DFT results

| Formula | Space group | System | Method | Density of states within about 0.4 eV of the Fermi level [states/eV per atom] |
|---|---|---|---|---|
| Zr5TaGe4 | P4/m | neutral Zr vacancy (6-fold site), 30-atom cell | GGA-PBEsol | 0.639 |